Computed values

With PET-OMat-S (machine-learned potential), we obtain for a two-dimensional structure of HfSnS4 a formation energy per atom of -0.94 eV/atom. With r2SCAN meta-GGA, we obtain for Mg3Sc (space group P6_3/mmc, hexagonal) a formation energy per atom of 0.24 eV/atom. Calculations on In7PAs6 (space group R3, rhombohedral) with r²SCAN+D3(BJ) yield a formation energy per atom of -0.37 eV/atom. With DFT (PBE), we obtain for GaInN2 (space group Pm, monoclinic) (remark: doubtful: it includes the strain energy of another functional's geometry) a formation energy per atom of 0.23 eV/atom. Calculations on CaMn2O4 (space group C2/c) with WC (remark: doubtful: it includes the strain energy of another functional's geometry) yield a formation energy per atom of -2.30 eV/atom. With r²SCAN+rVV10, we obtain for Ta3NbS8 (space group Imm2) (remark: doubtful: it includes the strain energy of another functional's geometry) a formation energy per atom of -1.25 eV/atom. With MACE-MPA-0 (machine-learned potential), we obtain for Hf2CoNi3Si4 (space group C222, orthorhombic) a formation energy per atom of -0.77 eV/atom. Calculations on Cs5Sr2As3 (space group I4/mmm, tetragonal) with MACE-MPA-0 (machine-learned potential) yield a formation energy per atom of -0.53 eV/atom. With r²SCAN+rVV10, we obtain for NbSSe (space group R3m) (remark: doubtful: it includes the strain energy of another functional's geometry) a formation energy per atom of -1.09 eV/atom. Calculations on PbHgSe2 (space group P3m1, trigonal) with PET-MAD-S 1.6 (machine-learned potential) (remark: doubtful: it includes the strain energy of another functional's geometry) yield a formation energy per atom of -0.34 eV/atom. Calculations on BiTaTe4 (space group P-6m2, hexagonal) with DFT-LDA (remark: doubtful: it includes the strain energy of another functional's geometry) yield a formation energy per atom of -0.06 eV/atom. Calculations on W3GeSi5 (space group Imm2, orthorhombic) with PET-MAD-S 1.6 (machine-learned potential) yield a formation energy per atom of -0.22 eV/atom. With DFT (PBEsol), we obtain for Sn3GeSi2N8 (space group Pm, monoclinic) (remark: doubtful) a formation energy per atom of -0.26 eV/atom. Calculations on yttrium orthoaluminate (space group Cm, monoclinic) with SCAN (remark: doubtful: it includes the strain energy of another functional's geometry) yield a formation energy per atom of -3.47 eV/atom. In the lab, YAlO3 (perovskite, Pnma) shows a formation enthalpy of -1813.4 kJ/mol (298 K). Calculations on TaW (space group P2/m, monoclinic) with r2SCAN meta-GGA (remark: doubtful: it includes the strain energy of another functional's geometry) yield a formation energy per atom of -0.04 eV/atom. With DFT (PBE), we obtain for delafossite PdCoO2 (space group R-3m) (remark: doubtful: it includes the strain energy of another functional's geometry) a formation energy per atom of -0.78 eV/atom.